First-principles data

Q: What does r2SCAN+rVV10 give for In8Te12S3 [C2/c]?
A: The net magnetic moment is 0.00 μB/atom.

Task: estimate the r2SCAN+rVV10 result for Bi7Ge8TaTe20 [Cm].
Answer: net magnetic moment 0.06 μB/atom

Q: What does HSEsol give for RhZn8Si7Sb16 [I-4]?
A: The net magnetic moment is 0.03 μB/atom.

Task: estimate the r²SCAN result for PbBi4S7 [C2/m].
Answer: net magnetic moment 0.00 μB/atom

Q: What does r²SCAN give for Rh31Sb [Pm-3m]?
A: The net magnetic moment is 0.00 μB/atom.

Task: estimate the r²SCAN result for KAu3In4 [P4/mmm].
Answer: net magnetic moment 0.00 μB/atom

Task: estimate the HSE result for SrW2O6 [Pnma].
Answer: net magnetic moment 0.11 μB/atom

Task: estimate the r²SCAN result for ReRu3 [P63/mmc].
Answer: net magnetic moment 0.00 μB/atom

Task: estimate the r2SCAN+rVV10 result for AgCuZrTe3 [C2/m].
Answer: net magnetic moment 0.00 μB/atom

Q: What does HSEsol give for Cu8In4Al4Te15S [P1]?
A: The net magnetic moment is 0.00 μB/atom.

Q: What does r²SCAN give for MgCu4Sn-type GdMgNi4?
A: The net magnetic moment is 1.06 μB/atom.

Task: estimate the r2SCAN+rVV10 result for strontium tungstate [P4/nbm].
Answer: net magnetic moment 0.00 μB/atom

Q: What does r²SCAN give for Zr6PtGa [P4/mmm]?
A: The net magnetic moment is 0.00 μB/atom.

Q: What does r²SCAN give for Ti15WS32 [R-3m] (remark: the magnetic order is undecided)?
A: The net magnetic moment is 0.03 μB/atom.

Task: estimate the r2SCAN+D4 result for NdB [R-3m] (remark: 4f moments left out).
Answer: net magnetic moment 0.00 μB/atom

Task: estimate the r²SCAN result for Bi16Sn15RuO56 [P-1] (remark: the magnetic order is undecided).
Answer: net magnetic moment 0.02 μB/atom

Q: What does r²SCAN give for BaZnBe2O4 [P-62c]?
A: The net magnetic moment is 0.00 μB/atom.

Task: estimate the HSE result for Ag2(ClO4)(SCN) [C2/c].
Answer: net magnetic moment 0.00 μB/atom

Q: What does r2SCANh give for Mg31NbC48 [Cm] (remark: the magnetic order is undecided)?
A: The net magnetic moment is 0.01 μB/atom.

Q: What does r²SCAN give for Hg2Ge2AsP3 [C2]?
A: The net magnetic moment is 0.00 μB/atom.

Task: estimate the r2SCAN+rVV10 result for Pb4GeTe5 [R-3m].
Answer: net magnetic moment 0.00 μB/atom

Q: What does HSE06+D3 give for β-indium monoselenide?
A: The net magnetic moment is 0.00 μB/atom.

Task: estimate the r²SCAN result for CoRu [Pmma].
Answer: net magnetic moment 0.00 μB/atom

Task: estimate the optB86b-vdW result for YPt17O36 [P-3m1].
Answer: net magnetic moment 0.00 μB/atom

Task: estimate the r²SCAN result for WIr2 [Cmcm].
Answer: net magnetic moment 0.00 μB/atom

Q: What does GGA-PBEsol give for LaMn4Si2 [Cmmm]?
A: The net magnetic moment is 0.00 μB/atom.

Q: What does r²SCAN give for Fe15Pt40As [P1]?
A: The net magnetic moment is 1.13 μB/atom.

Q: What does r2SCAN+rVV10 give for Ca4LaTe5 [R-3m]?
A: The net magnetic moment is 0.00 μB/atom.

Q: What does r2SCAN+rVV10 give for Bi2In2Se5 [P3m1]?
A: The net magnetic moment is 0.00 μB/atom.

Q: What does r2SCAN+rVV10 give for Cd4ZnTe5 [I-4]?
A: The net magnetic moment is 0.00 μB/atom.

Task: estimate the HSE result for HfZr3O8 [I-42m].
Answer: net magnetic moment 0.00 μB/atom

Q: What does r2SCAN+rVV10 give for Hg8Zn3MnTe12 [P1]?
A: The net magnetic moment is 0.00 μB/atom.